First-principles data

| crystal | space group | case | functional | result |
|---|---|---|---|---|
| CdGeBr6 | R3 | sheet, 2 layers | DFT (LDA) | calculated band gap 1.31 eV |
| Al2FeB6 | R-3m | - | DFT-PBE | density of states within about 0.4 eV of the Fermi level 0.201 states/eV per atom; spin polarisation near the Fermi level 34.36 %; shear modulus (Hill average) 119.5 GPa; Young's modulus (Hill average) 300.2 GPa; elastic constant C11 522.0 GPa; elastic constant C12 145.4 GPa |
| GaIn2Se2S | Cm | freestanding sheet, 1-layer slab | MACE-MPA-0+D3(BJ) (machine-learned potential) | cleavage energy 0.28 J/m2 |
| Mg5SSe3Te | Imm2 | - | DFT-PBE | lattice constant a 4.279 Å; lattice constant b 4.281 Å; lattice constant c 29.99 Å; density 3.131 g/cm³; mean distance to the nearest neighbour 2.590 Å; shortest distance between two atoms 2.506 Å |